Computed values

silicon (Fd-3m, no. 227), brittle cleavage parallel to the (310) crystallographic plane, a cut that shares one atomic plane's atoms between the two sides by DFT (r2SCAN) => constrained (uniaxial-strain) modulus M normal to the plane 179 GPa